| crystal | symmetry | theory | mean Y Bader volume [Å3] | mean As Bader volume [Å3] | mean S Bader volume [Å3] |
|---|---|---|---|---|---|
| Y6AsS5 | C2/m | DFT-r2SCAN | 15.4 | 31.6 | 27.3 |